| formula | symmetry | case | functional | electron work function [eV] | experiment |
|---|---|---|---|---|---|
| alpha′-FeCo (110) surface | - | - | r²SCAN | 4.92 | - |
| Re₂C (101̄1) surface | No. 194 | - | r²SCAN | 5.07 | - |
| vanadium(IV) oxide (601̄) surface | No. 5 | - | r²SCAN | 4.99 | VO2 (P21/c): work function 4.81 eV |
| Nd₂ThSi₄ (001) surface | No. 71 | - | r²SCAN | 2.50 | - |
| Heusler Co₂FeGa (210) surface | - | - | r²SCAN | 4.33 | - |
| TiV5 | C2/m | (11-2) surface | GGA-PBEsol | 4.72 | - |
| D03 TaW₃ (331) surface | - | - | r²SCAN | 4.41 | - |
| Zr₂Al₃ (120) surface | No. 43 | - | r²SCAN | 4.26 | - |